HSE12s gives Hf2TiCrC4 (No. 12) a magnetization M of 0.3 μ_B/atom.

SOGGA predicts that the (100) surface of LaCo2P2 (P4/nmm) (4.0 Å film) has a magnetization M of 0.2 μ_B/atom.

BLYP+U gives B1 NdP a magnetization M of 1.5 μ_B/atom.

SCAN gives Nb8Mn3Fe5 (Pm-3m) a magnetization M of 0.4 μ_B/atom.